DFT results

- CH3CHCH* → CH3CCH* + H* on the Al-terminated D0₂₃ ZrAl3(110) surface: harmonic transition-state theory on RPBE//rev-vdW-DF2 200 °C forward rate constant, log10(k/s⁻¹) 0.0, 300 °C forward rate constant, log10(k/s⁻¹) 2.2, 400 °C forward rate constant, log10(k/s⁻¹) 3.8, log10 of the reverse rate constant in s⁻¹ at 300 °C, per site at unit coverages 3.9
- cyclo[C(O)CH2CH2CHCHCH2CH2CH]* + O* → cyclo[C(O)CH2CH2CCHCH2CH2CH]* + OH* on Pt(111): harmonic transition-state theory on r2SCAN+rVV10//rev-vdW-DF2 (remark: the same calculation in rev-vdW-DF2 missed its lab check on barriers) log10 of the forward rate coefficient in s⁻¹ per surface site at 200 °C, for unit coverages of the reactants 1.5, log10 of the forward rate coefficient in s⁻¹ per surface site at 300 °C, for unit coverages of the reactants 3.6, log10 of the forward rate coefficient in s⁻¹ per surface site at 400 °C, for unit coverages of the reactants 5.1, log10 of the reverse rate constant in s⁻¹ at 300 °C, per site at unit coverages 3.1
- the reaction N2H4* → NH2NH* + H* on Ru(10-15) precovered with 8.9 NH per nm², 1.35 nm² cell: harmonic transition-state theory on RPBE//rev-vdW-DF2 200 °C forward rate constant, log10(k/s⁻¹) 3.1, 300 °C forward rate constant, log10(k/s⁻¹) 4.7, 400 °C forward rate constant, log10(k/s⁻¹) 5.8, log10 of the reverse rate constant in s⁻¹ at 300 °C, per site at unit coverages 7.3
- the reaction Si2H6* → 2 SiH3* on Si-terminated tetragonal MoSi2(112) precovered with 4.0 N(CH3)2 per nm², 1.24 nm² cell: harmonic transition-state theory on optB88-vdW//rev-vdW-DF2 (remark: the same calculation in rev-vdW-DF2 missed its lab check on clean surfaces' barriers; the barrier may be too high, as the path starts above the reactants' lowest state) 200 °C forward rate constant, log10(k/s⁻¹) -5.3, 300 °C forward rate constant, log10(k/s⁻¹) -2.5, 400 °C forward rate constant, log10(k/s⁻¹) -0.5, log10 of the reactive sticking probability at 300 °C, assuming no blocking by the layer -14.0
- reaction Rh(hfac)(CO)2* → Rh(CO)2* + hfac* on Rh(211) precovered with 4.5 Si per nm², 1.78 nm² cell, hfac: hexafluoroacetylacetonate: harmonic transition-state theory on r2SCAN+rVV10//rev-vdW-DF2 (remark: the same calculation in rev-vdW-DF2 missed its lab check on clean surfaces' barriers; DFT didn't follow the whole path; the slab's lower magnetic state isn't used; may be too fast, as any rise to the separated fragments isn't counted) 200 °C forward rate constant, log10(k/s⁻¹) 7.3, 300 °C forward rate constant, log10(k/s⁻¹) 8.2, 400 °C forward rate constant, log10(k/s⁻¹) 8.9, log10 of the reaction probability per incident gas molecule at 300 °C 0.0
- SiHCH2CHCH2* → CH2CHCH2* + SiH* on Co/Si-terminated CoSi2(110): harmonic transition-state theory on rev-vdW-DF2 (remark: this method missed its lab check on barriers; the surface itself rearranges) 200 °C forward rate constant, log10(k/s⁻¹) 2.6, 300 °C forward rate constant, log10(k/s⁻¹) 4.8, 400 °C forward rate constant, log10(k/s⁻¹) 6.3
- the reaction CH2CHCHC* → CHCHCHC* + H* on Si-terminated HfSi(210) (axes b < c < a): harmonic transition-state theory on optB88-vdW//rev-vdW-DF2 (remark: the same calculation in rev-vdW-DF2 missed its lab check on barriers) 200 °C forward rate constant, log10(k/s⁻¹) 3.0, 300 °C forward rate constant, log10(k/s⁻¹) 4.8, 400 °C forward rate constant, log10(k/s⁻¹) 6.0, log10 of the reverse rate constant in s⁻¹ at 300 °C, per site at unit coverages 4.5
- adsorbed AlH(CH3)I → adsorbed Al(CH3)I + adsorbed H on η2-CuAl(001) with Al/Cu termination, lattice axes labelled so that b < c < a: harmonic transition-state theory on r2SCAN+rVV10//rev-vdW-DF2 (remark: the same calculation in rev-vdW-DF2 missed its lab check on barriers; no saddle was found on the path) 200 °C forward rate constant, log10(k/s⁻¹) 6.4, 300 °C forward rate constant, log10(k/s⁻¹) 7.8, 400 °C forward rate constant, log10(k/s⁻¹) 8.8, log10 of the reverse rate constant in s⁻¹ at 300 °C, per site at unit coverages 11.3, log10 of the reaction probability per incident gas molecule at 300 °C 0.0
- CH3C(CH2)OH* → CH3C(CH)OH* + H* on the Al-terminated NiAl(100) surface: harmonic transition-state theory on RPBE//rev-vdW-DF2 (remark: further bonds break past the saddle) 200 °C forward rate constant, log10(k/s⁻¹) -2.0, 300 °C forward rate constant, log10(k/s⁻¹) 0.6, 400 °C forward rate constant, log10(k/s⁻¹) 2.5, log10 of the reverse rate constant in s⁻¹ at 300 °C, per site at unit coverages 1.1, log10 of the reaction probability per incident gas molecule at 300 °C -6.2
- Mo((CH3)3CN)2Cl2* -> Mo((CH3)3CN)2Cl* + Cl* on Mo(110) with 14.3×10¹⁴ Zn cm⁻² preadsorbed, 1.75 nm² of surface per periodic cell: harmonic transition-state theory on optB88-vdW//rev-vdW-DF2 (remark: the same calculation in rev-vdW-DF2 missed its lab check on clean surfaces' barriers; an adsorbed state may be short-lived; may be too fast, as any rise to the separated fragments isn't counted) 200 °C forward rate constant, log10(k/s⁻¹) 12.3, 300 °C forward rate constant, log10(k/s⁻¹) 12.3, 400 °C forward rate constant, log10(k/s⁻¹) 12.4
- scission of surface-bound CCHCHCO into surface-bound CHCHC and CO on Ir(100): harmonic transition-state theory on r2SCAN+rVV10//rev-vdW-DF2 (remark: the same calculation in rev-vdW-DF2 missed its lab check on barriers) 200 °C forward rate constant, log10(k/s⁻¹) 5.7, 300 °C forward rate constant, log10(k/s⁻¹) 7.1, 400 °C forward rate constant, log10(k/s⁻¹) 8.0, log10 of the reverse rate constant in s⁻¹ at 300 °C, per site at unit coverages -1.5
- surface reaction SiFI_ads → SiI_ads + F_ads on Ti5Si3(0001), Si/Ti termination: harmonic transition-state theory on optB88-vdW//rev-vdW-DF2 (remark: the same calculation in rev-vdW-DF2 missed its lab check on barriers; the program warned about an electronic state; the barrier may be too low, as DFT didn't follow the whole path) 200 °C forward rate constant, log10(k/s⁻¹) 9.9, 300 °C forward rate constant, log10(k/s⁻¹) 10.4, 400 °C forward rate constant, log10(k/s⁻¹) 10.8, log10 of the reverse rate constant in s⁻¹ at 300 °C, per site at unit coverages 3.9
- the reaction Sc(N(CH3)2)3* → Sc(CH3NCH2)(N(CH3)2)2* + H* on Al/Sc-terminated Al3Sc(111) precovered with 6.9 CH3 per nm², 2.03 nm² cell: harmonic transition-state theory on optB88-vdW//rev-vdW-DF2 (remark: the same calculation in rev-vdW-DF2 missed its lab check on clean surfaces' barriers; may be too fast, as any rise to the separated fragments isn't counted) 200 °C forward rate constant, log10(k/s⁻¹) 0.4, 300 °C forward rate constant, log10(k/s⁻¹) 2.6, 400 °C forward rate constant, log10(k/s⁻¹) 4.2, log10 of the reactive sticking probability at 300 °C, assuming no blocking by the layer -2.5
- surface reaction HfI3_ads → HfI2_ads + I_ads on HfN(100), Hf/N termination: harmonic transition-state theory on rev-vdW-DF2 (remark: this method missed its lab check on barriers) 200 °C forward rate constant, log10(k/s⁻¹) 10.4, 300 °C forward rate constant, log10(k/s⁻¹) 10.7, 400 °C forward rate constant, log10(k/s⁻¹) 11.0, log10 of the reverse rate constant in s⁻¹ at 300 °C, per site at unit coverages 9.9
- loss of N(CH3)2 from Al(N(CH3)2)2(EtCp)* to give Al(N(CH3)2)(EtCp)* and N(CH3)2* on the mixed Al/Co termination of CoAl(110): harmonic transition-state theory on optB88-vdW//rev-vdW-DF2 (remark: the same calculation in rev-vdW-DF2 missed its lab check on barriers; an adsorbate's ring lies on the surface, and has nearly left its metal) 200 °C forward rate constant, log10(k/s⁻¹) 2.0, 300 °C forward rate constant, log10(k/s⁻¹) 3.8, 400 °C forward rate constant, log10(k/s⁻¹) 5.1, log10 of the reverse rate constant in s⁻¹ at 300 °C, per site at unit coverages 3.3
- the reaction CHCC* → CCC* + H* on Al/Cu-terminated θ-CuAl2(101): harmonic transition-state theory on RPBE//rev-vdW-DF2 (remark: the surface itself rearranges) 200 °C forward rate constant, log10(k/s⁻¹) -3.9, 300 °C forward rate constant, log10(k/s⁻¹) -0.9, 400 °C forward rate constant, log10(k/s⁻¹) 1.2, log10 of the reverse rate constant in s⁻¹ at 300 °C, per site at unit coverages 4.5
- the reaction ZrF* → Zr* + F* on Si-terminated ZrSi2(021) (axes c < a < b): harmonic transition-state theory on rev-vdW-DF2 (remark: this method missed its lab check on barriers) 200 °C forward rate constant, log10(k/s⁻¹) -5.7, 300 °C forward rate constant, log10(k/s⁻¹) -2.5, 400 °C forward rate constant, log10(k/s⁻¹) -0.4, log10 of the reverse rate constant in s⁻¹ at 300 °C, per site at unit coverages 6.0
- dissociation of adsorbed Co(CO)3(NO) into adsorbed Co(CO)2(NO) and CO on the Co/Si-terminated CoSi(100) surface bearing 5.1 CH3 per nm², 1.17 nm² of surface per periodic cell: harmonic transition-state theory on optB88-vdW//rev-vdW-DF2 (remark: the same calculation in rev-vdW-DF2 missed its lab check on clean surfaces' barriers; the surface itself rearranges; the layer rearranges into a higher form than its reference, and a lower one may exist; an adsorbed state may be short-lived; the barrier may be too high, as the path starts above the reactants' lowest state; may be too fast, as any rise to the separated fragments isn't counted) 200 °C forward rate constant, log10(k/s⁻¹) 2.6, 300 °C forward rate constant, log10(k/s⁻¹) 4.3, 400 °C forward rate constant, log10(k/s⁻¹) 5.5
- reaction Ni(CO)4* → Ni(CO)3* + CO* on Ni-terminated δ-Ni2Si(100) (axes b < a < c) precovered with 22.9 Ni per nm², 1.05 nm² of surface per periodic cell: harmonic transition-state theory on RPBE//rev-vdW-DF2 (remark: it may split as it lands; may be too fast, as any rise to the separated fragments isn't counted) 200 °C forward rate constant, log10(k/s⁻¹) 12.6, 300 °C forward rate constant, log10(k/s⁻¹) 12.6, 400 °C forward rate constant, log10(k/s⁻¹) 12.6
- elementary step *SiBr2N(CH3)2 → *SiBrN(CH3)2 + *Br over Sc/Si-terminated ScSi(010) (lattice parameters ordered c < a < b): harmonic transition-state theory on RPBE//rev-vdW-DF2 (remark: a reactant or product has no intact minimum; further bonds break past the saddle) 200 °C forward rate constant, log10(k/s⁻¹) 11.3, 300 °C forward rate constant, log10(k/s⁻¹) 11.6, 400 °C forward rate constant, log10(k/s⁻¹) 11.8